rhombohedral OsTlO3 (R-3) / GGA-PBEsol (remark: doubtful: the cells may be in different spin or electronic states, so their differences needn't come from the stated change) / calculated gap between the highest occupied and lowest unoccupied levels 0.105 eV
K2Sb2SeTe3 (P1), Bi substituting for Te (site 2 of 3), 1 in 12 / GGA-PBEsol / calculated gap between the highest occupied and lowest unoccupied levels 0.190 eV
orthorhombic CsKSb3 (Fmmm), Rb substituting for K, substituted fraction x = 1/6 / DFT-LDA / calculated gap between the highest occupied and lowest unoccupied levels 0.000 eV
InGa6AlP8 (P1), neutral P vacancy (site 6 of 8), 32-atom cell / HLE17 / calculated gap between the highest occupied and lowest unoccupied levels 0.000 eV
tetragonal BaHfN2 (P4/nmm), Ta substituting for Hf, substituted fraction x = 1/8 / RS-DDH / calculated gap between the highest occupied and lowest unoccupied levels 0.000 eV
orthorhombic Cs2AgCuO4 (Amm2), neutral vacancy on the Cu sublattice, supercell size: 32 atoms / HSE / calculated gap between the highest occupied and lowest unoccupied levels 1.115 eV / net spin magnetic moment per cell 3 μ_B / max. atomic spin moment m_s 0.736 μ_B
trigonal Hf4SnS3Se7 (P3m1), In substituting for Hf (site 2 of 4), substituted fraction x = 1/12 / r2SCAN+rVV10 / calculated gap between the highest occupied and lowest unoccupied levels 0.000 eV
monoclinic Pb4SSe2Te (P2/m) / DFT-LDA / calculated gap between the highest occupied and lowest unoccupied levels 0.084 eV
orthorhombic CdSnAsSb (I212121) / TM / calculated gap between the highest occupied and lowest unoccupied levels 0.000 eV
tetragonal In5P4Sb (I-4m2) / optB88-vdW / calculated gap between the highest occupied and lowest unoccupied levels 0.000 eV
Sr2Zn2Sb2O (P63/mmc), B substituting for Zn, 1 in 12 / HSE / calculated gap between the highest occupied and lowest unoccupied levels 0.000 eV / net spin magnetic moment per cell 0.999 μ_B / max. atomic spin moment m_s 0.077 μ_B
monoclinic Ge7S2Se2Te3 (Cm), neutral vacancy on the Se sublattice (site 2 of 2), supercell size: 56 atoms / r²SCAN / calculated gap between the highest occupied and lowest unoccupied levels 0.059 eV
orthorhombic Mg2PdO4 (Cmmm), Cu substituting for Pd, substituted fraction x = 1/4 / r²SCAN / calculated gap between the highest occupied and lowest unoccupied levels 0.489 eV
monoclinic CsHgFCl2 (P21/m), O substituting for F, substituted fraction x = 1/6 / HSE / calculated gap between the highest occupied and lowest unoccupied levels 2.799 eV / net spin magnetic moment per cell 1 μ_B / max. atomic spin moment m_s 0.761 μ_B
monoclinic La2NiPtO6 (C2/m), neutral interstitial H atom, supercell size: 30 atoms / GGA-PBEsol (remark: not the ground state) / calculated gap between the highest occupied and lowest unoccupied levels 0.000 eV
Y5Sc3As8 (R-3m), neutral As vacancy (next to 3 Sc and 3 Y), 32-atom cell / HSE / calculated gap between the highest occupied and lowest unoccupied levels 0.000 eV